Simulation summary

non-crystalline Si2N2O, reaction Si-N + H2S → Si-SH + H-N of one molecule with one Si-N bond, initial (molecule-adjacent, unreacted) state, representative 1.73 Å Si–N bond, Si with 1 O and 3 N, departing N with 3 Si at 108° and 111° to the bond; r²SCAN+rVV10 (remark: a learned potential made the glass); Si···N separation of the attacked centre and the leaving atom 1.73 angstrom; Si(attacked)–S(molecule) distance 4.88 angstrom; interatomic distance between the reacting molecule's S and the migrating H 1.34 angstrom; separation between the departing nitrogen and the hydrogen being transferred 4.79 angstrom
Si46N32C26H28 model of a-SiCN:H at 21 at% H, reaction Si-N + H2 → Si-H + H-N of one molecule with one Si-N bond, initial state with the molecule next to one typical site: 1.79 Å bond, target Si with 4 N neighbors, leaving N with 3 Si neighbors, angles to the bond 115° and 124°; r²SCAN+rVV10 (remark: the glass is a bond-switching model); Si···N separation of the attacked centre and the leaving atom 1.80 angstrom; interatomic distance from the attacked Si center to the attacking H of the reacting molecule 3.23 angstrom; distance between the molecule's attacking and transferred hydrogen atoms 0.74 angstrom; separation between the departing nitrogen and the hydrogen being transferred 2.29 angstrom